Computed values

Compound & System & Theory & Remark & ΔE_rxn per atom removed (overall reaction) [eV] \\
\hline
a-HfO₂ with an areal fluorine density of 6.7×10¹⁴ cm⁻² & reaction Hf* + 4 F* + 3 HNMe2(g) → Hf vacancy + HfF(NMe2)3(g) + 3 HF(g) at a top Hf atom (originally bonded to 5 F and 1 O), 1.19 nm² cell & RPBE//r²SCAN+rVV10 & r2SCAN+rVV10 missed its lab check on which materials etch; one patch of a glass that a learned potential made; the surface is metastable, as it has a lower form & 5.28 \\